Q: What does DFT-r2SCAN give for Hf7ZrO16 (space group P-42m)?
A: The in-plane strain for the best match to the Ge(001) substrate without symmetry breaking is 0.4 %, the minimum matching area on Ge(001) within 2% lattice mismatch is 32 Å², the epitaxial strain on Ge(001) (best simple symmetry-preserving lattice match) is 0.4 % and the epitaxial strain on Ge(001) (best simple match) is 0.4 %.